r2SCAN+rVV10 predicts that Lu3SbS6 (R3) has a volume of 23.8 A^3/atom. r2SCAN+rVV10 gives La2ThBi3 (I4/mmm) a calculated energy band gap of 0.00 eV. RPBE gives the (10-10) face of nickeline (NiAs) a DFT-RPBE adsorption energy E_ads of H of 0.13 eV. hybrid DFT (HSE06) gives WOSe2 (P4/nbm) a calculated minimum vertical gap between the valence and conduction bands of 0.97 eV.